First-principles data

We ran r2SCAN on Cs4NiPdBiP3 (Amm2) and found that its bulk modulus B0 is 18 GPa.
When Ga7BN8 (Cm) is calculated with r2SCAN, the bulk modulus B0 is 209 GPa.
We ran r2SCAN on Cs5GeSbAs2 (Pnma) and found that its lattice thermal conductivity along the most conductive direction at room temperature (BTE, r2SCAN) is 0.28 W/(m K).
When cadmium beryllium selenide (CdBe3Se4) (Pmn21) is calculated with DD-r2SCANH with spin-orbit coupling, the theoretical Eg is 4.0 eV.
We ran r2SCAN on the Li-Ir-Al compound LiIr2Al4 (R-3m) and found that its formation energy is -0.8 eV per atom.
When Lu2BeO4 (Pnma) is calculated with r2SCAN, the G is 69 GPa and the elastic modulus is 177 GPa.
When titanium indium carbide (Ti2InC) (R-3m) is calculated with r2SCAN, the formation energy with respect to competing phases is 29 meV per atom and the DOS at EF is 0.32 per eV per atom.
We ran r2SCAN on iridium manganese silicide (Ir2MnSi) (I4/mmm) and found that its net spin moment is 0.0 μB/atom.
When lutetium magnesium nitride (LuMg2N2) (P-3m1) is calculated with r2SCAN+rVV10, the G is 45 GPa and the elastic modulus is 113 GPa.
We ran Boltzmann equation in PET-MAD, on a structure that the potential relaxed and DFT didn't on iron osmium aluminum silicide (Fe8Os8Al28Si3) (P2) (temperature: 300) and found that its ratio of coherences' conductivity κC to total lattice thermal conductivity at room temperature (Boltzmann equation, machine-learned force field) is 13.00 %, its fraction of the scattering of heat-carrying phonons arising from four-phonon (4ph) processes at room temperature in a Boltzmann transport calculation with a machine learning interatomic potential (MLIP) is 6.0 %, its MFP below which phonons contribute 50% of κ_lat at room temperature (ML potential, BTE) is 41.5 nm, its lattice contribution to the a-axis thermal conductivity at room temperature (MLFF + BTE) is 4.90 W/(m K), its MLIP-based phonon thermal conductivity in the b direction at room temperature from Boltzmann transport theory is 5.85 W/(m K) and its c-axis κ_lat at room temperature from Boltzmann transport with a machine-learned force field is 4.69 W/(m K).
When a (10-10) slab of tantalum carbide (TaC) (P63/mmc) is calculated with r2SCAN, the surface energy is 2.3 J/m^2. When TaC (phase not stated) is measured, the mean surface energy is 1.29 J/m² (1373 K).
When Pd2GeAs (Pmn21) is calculated with r2SCAN, the D_calc is 8.99 g/cc, the formation energy with respect to competing phases is 75 meV per atom, the cohesive energy per atom is 4.09 eV per atom and the DOS at EF is 0.40 per eV per atom.